DFT results

- amorphous In-Ga-Zn-O (In:Ga:Zn = 3:1:2), O atom (bonded to 1 In, 1 Ga and 1 Zn; to 2 In, 1 Ga and 1 Zn without the defect; 2.81 Å from the defect) at an O vacancy (charge 0; the missing O was bonded to 1 In, 2 Ga and 1 Zn; nearest metals In at 1.7 Å, Ga at 2.0 Å, Zn at 2.1 Å, Ga at 2.2 Å and In at 3.7 Å): LAK on r2SCAN geometries (remark: such values missed their lab check; a learned potential made the glass; it may ionize in a larger cell) quadrupole coupling C_Q of ¹⁷O 3.68 MHz
- the gas-phase dissociation SiMe2(NCO) → SiMe2 + NCO: ωB97M-V//ωB97X-D3(BJ) (remark: not checked against measurements) bond dissociation energy at 0 K 3.94 eV
- gas-phase dissociative ionization e⁻ + AlCl2(OMe) → AlCl(OMe)⁺ + Cl + 2 e⁻: PBE0-D3(BJ)//ωB97X-D3(BJ) (remark: not checked against measurements) thermochemical threshold energy at 0 K 12.33 eV
- dissociative electron attachment to gas-phase SbO₂Br yielding SbOBr⁻ + O: ωB97M-V//ωB97X-D3(BJ) (remark: not checked against measurements) thermochemical threshold energy at 0 K 0.05 eV
- F on O's site in amorphous In-Ga-Zn oxide (In:Ga:Zn = 1:3:2), at an O site originally bonded to Ga at 1.87 Å, In at 2.07 Å, In at 2.07 Å: HISS (remark: a learned potential made the glass; not checked against measurements; one site in one model) reaction energy of filling the O vacancy (negative if favourable) (from ½F2, charge 0 when empty and +1 when filled, Fermi level at the conduction band minimum) -3.69 eV, reaction energy of filling the O vacancy (negative if favourable) (from ½F2, charge +2 when empty and +1 when filled, Fermi level at the conduction band minimum) -6.01 eV
- Si₀.₅Ge₀.₅(100)(2×1) surface with one hydrogen atom bonded to each end of every dimer, surface Si atom (bonded to H and 2 Si, and to C of the adsorbate; 0.1 Å below the adsorbate-free surface's top heavy atom) beside reacted InMe3 (split into CH3In (on Ge) and 2 × CH3 (on Si)), surface coverage 0.82 nm⁻²: PBEsol ΔSCF on r2SCAN+rVV10 geometries (remark: its lab check passed, but had no case like this; one random arrangement of the alloy; other products may be lower) core-level Si 2p3/2 binding energy (from the vacuum level of the adsorbate-free surface, calibrated to one measured line) 104.30 eV, core-level Si 2p3/2 binding-energy shift (relative to the substrate's own line) 0.22 eV
- vacancy on the hcp Ru(10-11) surface, in a larger cell of 144 sites, ideal cut, lowest-energy termination: r2SCAN (remark: not checked against measurements; may include the magnetism of the slab's underside; uses lower magnetic states in which it wasn't relaxed) formation energy (against the bulk) 1.18 eV
- cation–anion codoped Pca2₁ Hf₀.₅Zr₀.₅O₂ (V on 6.25% of cation sites, N on 3.12% of anion sites), zero stress, one Hf₁₅Zr₁₅V₂O₆₂N₂ SQS supercell, coherent switching, oxygen moving across the cation planes, Pbcm pathway: r2SCAN (remark: not checked against measurements) switching barrier 150.9 meV per formula unit, energy of the reversed state relative to the start, with the dopants left in place 1.2 meV per formula unit, spontaneous polarization (half the charge switched along c) 73.9 μC/cm²